Simulation summary

| Crystal | Symmetry | Functional | Volume [Å³/atom] |
|---|---|---|---|
| MgMoIr2 | P4/mmm, #123 | TM | 14.8 |
| LaNi7O12 | Im-3, #204 | r2SCAN meta-GGA | 9.4 |